Computed values

According to B2GP-PLYP-D3(BJ)//ωB97X-D3(BJ), the gas-phase dissociative electron attachment e⁻ + AlCl2(Me-amd) → AlCl(Me-amd) + Cl⁻ (Me-amd: N,N'-dimethylacetamidinato) (remark: not checked against measurements) has a thermochemical onset at 0 K of 1.81 eV.
At the PBE0-D3(BJ)//ωB97X-D3(BJ) level, dissociative electron ionisation of an isolated Al(SiH3)Cl2 molecule into AlCl2⁺, neutral SiH3 and 2 outgoing electrons (remark: not checked against measurements) shows a thermochemical onset at 0 K of 10.85 eV.